First-principles data

[r2SCAN+rVV10] monoclinic InSb2S4Cl in C2/m: density = 4.74 g/cm³, energy above competing phases = 28 meV/atom, cohesive energy = 3.32 eV/atom
[r2SCAN meta-GGA] orthorhombic BaNbO2N in Pmc21: net moment = 0.00 μB per atom